Computed values

Calculations on Pb₃ZnS₃Se (space group R3m, no. 160) with DFT-r2SCAN yield a lowest optical phonon at the zone centre (negative if imaginary) of -50.40 cm⁻¹. With SevenNet-l3i5 (machine-learned potential), we obtain for Cu3Ti-type SnCu₃ ((001)-plane biaxial strain: +0.8%) a lowest optical phonon at the zone centre (negative if imaginary) of 75.11 cm⁻¹. Calculations on InSc₂YN₄ (space group P4/mmm, no. 123) with PET-MAD-S 1.6 (machine-learned potential) yield a formation energy of -1.53 eV per atom. Calculations on InAu₂Mg₃ (space group P4/mmm, no. 123) with OFR2 yield a volume of 18.8 Å³ per atom. With DFT-PBEsol, we obtain for Fe₂MoSi (space group I4/mmm, no. 139) a net magnetic moment of 0.44 μB per atom. With MACE-MPA-0 (machine-learned potential), we obtain for Bi2O2S (space group Pnnm) a formation energy of -1.10 eV per atom. With DFT-r2SCAN, we obtain for MgZn6Se7 (space group R3m) a formation energy of -0.93 eV per atom. With DFT (LDA), we obtain for Zr3Ge (space group Pm-3m) (on the lattice of Ti3Ge) a density of states within about 0.2 eV of the Fermi level of 1.021 states/eV per atom and a mean Fermi velocity of 4.263 10⁵ m/s.